First-principles data

formula  space group  system  theory  remark  result
cubic Al3Sc  Pm-3m  L12 structure, under a constant hydrostatic tension of 2 GPa, in tension along [111], other stresses relaxed, stress and strain counted from the hydrostatic state  r²SCAN  -  lowest vibrational frequency of a small supercell strained 15% in tension (rigid translations removed, imaginary shown as negative) 0.96 THz
Ti(C6H6)2* splitting into Ti(C6H6)* and C6H6* on the (111) facet of C54-TiSi2, Si-terminated, with 7.7 CH3 per nm² preadsorbed  -  1.82 nm² cell  r²SCAN+rVV10//rev-vdW-DF2  the same calculation in rev-vdW-DF2 missed its lab check on clean surfaces' barriers; the surface itself rearranges  Ea from the adsorbed reactant 1.67 eV; energy of the activated complex relative to the reactant in the gas phase 1.07 eV
HfO2/SiO2 gate stack on Si0.5Ge0.5(001) biaxially strained to Si  -  Hf atom (bonded to 5 O at 1.89 to 2.20 Å; 2.8 Å into the amorphous HfO2 from the SiO2/HfO2 interface nearest the channel's lower face) in a stack  HSE06 ΔSCF  atoms' shifts narrowly missed their lab check; one small model of the interface; the alloy is an ordered stand-in; a final state kept from drawing electrons into an empty level; the frozen core made Hf's shifts 21% too large in test molecules  Hf 4f chemical shift from the average binding energy in the bulk-like region of the amorphous HfO2 -0.06 eV
Si3N4 on the polar faces of Al0.25Ga0.75N  -  N atom (bonded to 3 Si at 1.66 to 1.73 Å; 2.3 Å from the defect's centre; 3.9 Å into the amorphous Si3N4 from the interface at the N face (000-1) of Al0.25Ga0.75N) at an N vacancy (charge -1; 4.0 Å into the amorphous Si3N4 from the interface at the N face (000-1) of Al0.25Ga0.75N) in a stack  HSE06 ΔSCF  atoms' shifts narrowly missed their lab check; one small model of the interface; a bond of the stack has broken  EB(N 1s, with defect) − EB(N 1s, same atom without defect) -0.55 eV